Calculations on a Zn atom (bonded to 5 O; to 4 O without the defect; 3.84 Å from the defect) at an O vacancy holding one H (charge +1; as H on metal; the missing O was bonded to 1 In, 1 Ga and 2 Zn; nearest metals Ga at 1.9 Å, In at 2.3 Å, Zn at 2.6 Å, Zn at 3.1 Å and In at 3.6 Å) in InGaZnO4 in the amorphous state with r2SCAN meta-GGA (remark: such values missed their lab check; a learned potential made the glass; includes a lasting rearrangement of the glass) yield a QCC C_Q for Zn-67 of -21.6 MHz and a quadrupole asymmetry parameter η of 0.71.
Calculations on a Zn atom (with a share of the trapped electrons; neighbours O at 1.92, 1.96 and 2.31 Å; nearest metal Ga at 2.60 Å; 1.61 Å from the defect) at an O vacancy (charge 0; the missing O was bonded to 1 Ga and 2 Zn; nearest metals Ga at 1.6 Å, Zn at 1.6 Å, Zn at 1.7 Å, Zn at 3.2 Å and Ga at 3.3 Å) in amorphous Ga-Zn-O with Ga:Zn = 1:5 with HSE06 on r2SCAN geometries (remark: such values missed their lab check; a learned potential made the glass) yield a QCC C_Q for Zn-67 of 28.6 MHz and a quadrupole asymmetry parameter η of 0.11.
With r2SCAN with semicore states, we obtain for a Zn atom (bonded to 4 O at 1.91 to 2.03 Å) in amorphous In-Zn-O with In:Zn = 2:1 (melt-quench model no. 1, without defects) (remark: such values missed their lab check; a learned potential made the glass) a QCC C_Q for Zn-67 of -22.2 MHz.
With LAK on r2SCAN geometries, we obtain for a Zn atom (bonded to 5 O at 1.99 to 2.39 Å) in amorphous mixed oxide of indium, gallium and zinc in the atomic proportions 3:1:2 (melt-quench model no. 5, without defects) (remark: such values missed their lab check; a learned potential made the glass; the sign means little, as η is near 1) a QCC C_Q for Zn-67 of 18.5 MHz.
Calculations on a Zn atom (bonded to 4 O at 1.90 to 2.07 Å) in amorphous mixed oxide of indium, gallium and zinc in the atomic proportions 1:1:4 (melt-quench model no. 4, without defects) with HSE06 on r2SCAN geometries (remark: such values missed their lab check; a learned potential made the glass) yield a QCC C_Q for Zn-67 of -25.2 MHz.
With r2SCAN with semicore states, we obtain for a Zn atom (bonded to 4 O at 1.87 to 2.09 Å) in amorphous In-Zn-O with In:Zn = 1:3 (melt-quench model no. 1, without defects) (remark: such values missed their lab check; a learned potential made the glass; the sign means little, as η is near 1) a QCC C_Q for Zn-67 of 21.4 MHz.
Calculations on a Zn atom (bonded to 4 O; 2.80 Å from the defect) at interstitial H (charge -1; as H on metal; nearest metals In at 1.8 Å, Zn at 1.9 Å, In at 2.5 Å, In at 2.8 Å and Zn at 2.8 Å) in amorphous In-Zn-O with In:Zn = 1:1 with LAK on r2SCAN geometries (remark: such values missed their lab check; a learned potential made the glass; usually not the lowest form at this charge) yield a QCC C_Q for Zn-67 of 11.5 MHz.
With r2SCAN meta-GGA, we obtain for a Zn atom (bonded to 4 O; 2.76 Å from the defect) at an O vacancy (charge 0; the missing O was bonded to 1 In, 1 Ga and 2 Zn; nearest metals Ga at 1.5 Å, In at 2.0 Å, Zn at 2.1 Å, Zn at 2.8 Å and Zn at 2.9 Å) in amorphous mixed oxide of indium, gallium and zinc in the atomic proportions 5:1:6 (remark: such values missed their lab check; a learned potential made the glass; the sign means little, as η is near 1) a QCC C_Q for Zn-67 of 22.9 MHz and a quadrupole asymmetry parameter η of 0.92.